Computed values

RPBE run on the asymmetric 25.9° tilt grain boundary about [111], (-9 16 -7)/(-1 1 0) in fcc Cu (remark: not checked against measurements) finished: grain boundary energy (γgb) = 0.8 J/m²
RPBE//rev-vdW-DF2 run on the reaction Sc(Cp)* + H* → Sc* + CpH* on Sc/Si-terminated ScSi(010) (axes c < a < b) (remark: the program warned about an electronic state; the saddle is only one stage's, and another may be higher; DFT didn't follow the whole path) finished: ETS − EIS, with the reactants adsorbed separately as the initial state = 2.28 eV
CCSD(T)//ωB97X-D3(BJ) run on gas-phase DEA pathway from LaO(OH) to the fragment anion OH⁻ and its neutral counterpart LaO (remark: not checked against measurements) finished: thermochemical reaction threshold ΔE(0 K) = 2.87 eV
r2SCAN+rVV10 run on hydroxylated α-Al2O3(0001), with 15.3 bridging OH per nm², gain peak (mostly the antisymmetric C-H stretch of CH3 bonded to N) in the infrared difference spectrum (after less before, reacting groups only, field normal to the surface, 20 cm-1 line width) of the step O-H* + SiMe2(NMe2)2 → O-SiMe2(NMe2)* + HNMe2, 1.4 nm² cell (remark: not checked against measurements; the product may have lower forms) finished: IR intensity gain per cell, expressed as a single line of equal peak height = 16 km/mol
HSE06 run on beta-Si3N4 in P6_3/m, no. 176, oxygen at an interstitial site (O_i), charge +1, spin 1/2, about C1 symmetry, nucleus: Si with 1 O at 1.66 Å and 3 N at 1.68 to 1.70 Å, 2.73 Å from the atom with the most spin (remark: the isotropic part lacks core polarization) finished: A_iso(²⁹Si) = -33.5 MHz, ²⁹Si dipolar hyperfine coupling T (A∥ = a_iso + 2T) = -4.31 MHz
transition-state theory on rev-vdW-DF2//r2SCAN+rVV10 run on bare Pt(111) surface, reaction MoCl5 → MoCl4* + Cl* at a full inhibitor layer of aniline (bound by aniline → aniline*; 1.8 per nm²), less one molecule per cell,, 1.67 nm² periodic slab, gas held at 10 Pa (remark: not checked against measurements; with estimated vibrations) finished: Arrhenius parameter Ea for the rate constant from the adsorbed state at 400 °C = 0.14 eV, common logarithm of the forward reaction rate coefficient (per second, from the adsorbed state) at 400 °C = 12.2, log10(forward TOF / s⁻¹) at 400 °C, without the back reaction = 4.1
HSE06 on r2SCAN geometries run on amorphous In-Ga-Zn-O (In:Ga:Zn = 1:2:1), Ga atom (neighbours O at 1.84, 1.85 and 1.88 Å; H at 1.56 Å; nearest metal Ga at 3.09 Å; 1.56 Å from the defect) at an O vacancy holding one H (charge -1; as H on metal; the missing O was bonded to 1 In, 1 Ga and 1 Zn; nearest metals Ga at 1.7 Å, In at 2.1 Å, Zn at 2.5 Å, Ga at 2.9 Å and Ga at 3.1 Å) (remark: such values missed their lab check; a learned potential made the glass; it may ionize in a larger cell; metals trap two of the electrons, and in HSE06 such forms are almost never as stable as charge +1) finished: C_Q (e²qQ/h) of ⁷¹Ga = 16.1 MHz, quadrupole asymmetry parameter η = 0.61
CCSD(T)//ωB97X-D3(BJ) run on the gas-phase dissociative electron attachment e⁻ + CF3CH=CHF → CF3CHCF + H⁻, parent molecule: (E)-1,3,3,3-tetrafluoropropene (remark: not checked against measurements) finished: thermochemical reaction threshold ΔE(0 K) = 4.13 eV
r2SCAN + T-matrix and Boltzmann transport run on zinc-blende GaP in F-43m, Cl on P's site, charge +2, no free-carrier scattering, 1e20 defects/cm³ (remark: this method missed its lab check on dopants that give free carriers; the defect's scattering is probably a little low) finished: lattice thermal conductivity κL at 300 K for a boundary mean free path of 20 nm = 5.95 W m⁻¹ K⁻¹, lattice thermal conductivity κL at 300 K for a boundary mean free path of 100 nm = 11.7 W m⁻¹ K⁻¹, lattice thermal conductivity κL at 300 K for a boundary mean free path of 1000 nm = 20.6 W m⁻¹ K⁻¹
HISS run on interstitial H in amorphous InGaZnO4 of low density (5.53 g/cm³), 168-atom sample no. 3 (remark: a learned potential made the glass; the activation energy is too high, to judge by measurements; the highest saddle's energy is only estimated) finished: percolation threshold energy for long-range hopping above the most stable site, charge state +1 = 1.58 eV
r2SCAN ΔSCF on r2SCAN+rVV10 geometries run on bare m-ZrO2(-111) surface, surface O atom (bonded to 3 Zr, and to Zr of the adsorbate; 0.5 Å below the adsorbate-free surface's top heavy atom; one of 2 alike) beside reacted Zr(NMe2)4 (split into C6H18N3Zr (on O and Zr) and C2H6N (on Zr)), coverage = 0.75/nm2 (remark: its lab check passed, but had no case like this; other products may be lower) finished: O 1s core ionization energy (relative to the vacuum level of the surface with no adsorbate, calibrated using one experimental peak) = 535.07 eV, ΔEB(O 1s) relative to the substrate line = -0.08 eV, initial-state term of ΔEB(O 1s) relative to the substrate line = -0.02 eV, final-state (screening) contribution to the O 1s binding energy shift from the substrate line = -0.06 eV
ωB97X-D3(BJ) run on gaseous WF6(SMe2), name: (dimethyl sulfide)hexafluorotungsten finished: min. W-F distance (centre to ligand) = 1.858 Å, longest W(center)–F(ligand) distance = 1.875 Å, tungsten–sulfur distance = 2.669 Å, smallest F–W–F valence angle = 77 degrees, ∠(F–W–F)_max = 150 degrees, min ∠F-W-S = 72 degrees
r2SCAN+rVV10 run on antipolar orthorhombic (Pbca) HfO2 with Fe on 12.5% of the cation sites and compensating vacancies on 3.12% of the O sites, stress-free, one quasi-random Hf28Fe4O62 cell (remark: an electronic state is unsure) finished: average Bader charge of Fe = 1.85 e, average Bader charge of Hf = 2.72 e, average Bader charge of O = -1.35 e
HSE06 run on monoclinic HfO2 in P2_1/c, no. 14, magnesium–copper defect pair (Mg_Hf–Cu_i), most stable configuration of each charge state (remark: not checked against measurements) finished: lowest eigenvalue of the elastic dipole tensor in charge state -1, with the Fermi level at the VBM (positive for lattice expansion) = 2.8 eV, P2 (principal elastic dipole components ordered P1 ≤ P2 ≤ P3, positive = expansive), q = -1, EF = E_VBM = 4.9 eV, elastic dipole tensor, max. principal value (q = -1, EF at VBM, > 0 for expansion) = 10.1 eV
RPBE//rev-vdW-DF2 run on CoCl2* + Al* -> AlCl* + CoCl* on Co (0001) (remark: the saddle has no imaginary mode on a rigid slab; the saddle is only one stage's, and another may be higher; DFT didn't follow the whole path) finished: ETS − EIS, with the reactants adsorbed separately as the initial state = 0.06 eV
PBE0-D3(BJ)//ωB97X-D3(BJ) run on gas-phase dissociative ionization e⁻ + SnMe3(dmp) → SnMe3 + dmp⁺ (rearranged) + 2 e⁻, dmp: 3-dimethylaminopropyl (remark: not checked against measurements) finished: thermochemical reaction threshold ΔE(0 K) = 7.83 eV
harmonic transition-state theory on RPBE//rev-vdW-DF2 run on C6* chain formation from the C6* ring on rhodium (211), chain-C6: a chain of bare carbon atoms, ring-C6: a ring of bare carbon atoms finished: log10 kf(200 °C) in s⁻¹ = 6.5, log10 kf(300 °C) in s⁻¹ = 7.7, log10 kf(400 °C) in s⁻¹ = 8.6, log10 kr (s⁻¹) for the reverse reaction at 300 °C = -3.8
RPBE//r2SCAN+rVV10 run on H/Si(001)-(2×1), H-covered everywhere but the reaction site, reaction SiH4(g) → SiH3* + H* (dissociative adsorption) at neighbouring atoms of two dimers in one row (bare Si and bare Si), surface supercell of 2.36 nm² (remark: r2SCAN+rVV10 missed its lab check on barriers; the saddle may be that of another motion) finished: forward reaction barrier from the adsorbed state = 0.02 eV, ETS − E(separated reactants) = 0.13 eV, reverse reaction barrier = 2.21 eV, energetic span δE, max(Ej − Ei) with state j after state i = 0.13 eV
PBE0-D3(BJ)//ωB97X-D3(BJ) run on gas-phase reaction e + SbO → Sb⁺ + O + 2e (remark: not checked against measurements; an atom's spin-orbit lowering may be too small) finished: thermochemical reaction threshold ΔE(0 K) = 12.75 eV
scalar-relativistic r2SCAN run on isolated neutral Si–Os atom pair, lowest-energy state found, with respect to the isolated atoms (remark: not checked against measurements) finished: pair interaction energy at an interatomic distance of 0.25 Å = 9915.1 eV, pair interaction energy at an interatomic distance of 0.3 Å = 6324.0 eV, pair interaction energy at an interatomic distance of 0.35 Å = 4240.4 eV, pair interaction energy at an interatomic distance of 0.4 Å = 2950.9 eV, pair interaction energy at an interatomic distance of 0.45 Å = 2095.4 eV, pair interaction energy at an interatomic distance of 0.5 Å = 1510.4 eV
HSE06 (relaxed in HSE06) run on substitutional Cl on the O site in amorphous In-Zn-O (In:Zn = 2:1), O site originally coordinated by three In (2.11, 2.14, 2.16 Å) and one Zn (2.39 Å), EF at the CBM, referenced to ½Cl2 and ½O2 (remark: a learned potential made the glass; not checked against measurements; one site in one model; includes a lasting rearrangement of the glass) finished: formation energy in charge state -1 = 2.56 eV
ωB97M-V/SMD//B3LYP-D4 run on aqueous-phase hydrolysis of the Ge-Sn linkage by water in the Ge(OH)3-SnH3 cluster representing GeSn, pure water, 3 explicit water molecules added, via the associative pathway (remark: this method missed its lab check) finished: Gibbs free energy barrier at 25 °C (largest rise from the reactants or any preceding minimum) = 136.9 kJ/mol, log10 of the Eyring rate constant per bond (s⁻¹) in pure water at 25 °C = -11.2
transition-state theory with Eckart tunneling on CCSD(T)//ωB97X-D3(BJ) run on the gas-phase oxidative addition CuI + H2 → CuH2I (remark: the same calculation in ωB97M-V missed its lab check on rates; a large T1 diagnostic; needs a change of spin, so may be far slower; may be far slower at low pressure; a path in another spin may be far faster; its basis overbinds saddles with such heavy atoms, so the barrier is probably too low) finished: log10 of the high-pressure-limit rate constant (cm³ molecule⁻¹ s⁻¹) for the triplet pathway at 100 °C = -56.2, log10 of the high-pressure-limit rate constant (cm³ molecule⁻¹ s⁻¹) for the triplet pathway at 200 °C = -46.5, log10 of the high-pressure-limit rate constant (cm³ molecule⁻¹ s⁻¹) for the triplet pathway at 300 °C = -40.1, log10 of the high-pressure-limit rate constant (cm³ molecule⁻¹ s⁻¹) for the triplet pathway at 400 °C = -35.6
r2SCAN+rVV10 run on pristine Mo(110), surface Mo atom (bonded to 10 Mo, and to 2 C of the adsorbate; 0.1 Å above the adsorbate-free surface's top heavy atom; one of 3 alike) beside the adsorbed product of the step RuCp2 → Ru(C5H5)* + C5H5*, coverage = 0.89/nm2 (remark: the product may have lower forms) finished: minimum Mo–Mo bond length = 2.70 Å, length of the longest molybdenum–molybdenum bond = 3.25 Å, distance from Mo to the nearest C atom of the adsorbate = 2.39 Å, longest Mo–C(ads) bond length = 2.56 Å